DFT results

According to RPBE, the (110) surface of PdNiAu2 (P4/mmm) (8.3 Å film) (remark: doubtful) has an electronic DOS in a window of about ±0.2 eV centered on the Fermi energy of 1.313 states/eV per atom.